DFT results

crystal	space group	system	method	remark	result
Pb2FeNbO6	P4/mmm	-2% uniaxial strain along [001]	DFT-PBE	not the ground state	mean transverse strain 0.473 %
tetragonal CsAuCl3 perovskite	-	uniaxial strain ε = +0.8% along [001]	DFT-PBE	-	energy relative to the unstrained cell 0.137 meV/atom; uniaxial stress, positive in tension 0.167 GPa